cesium sodium iodide (CsNaI₂) (P-3m1) was studied in GW (G0W0@PBE), where its theoretical min. direct gap equals 5.377 eV.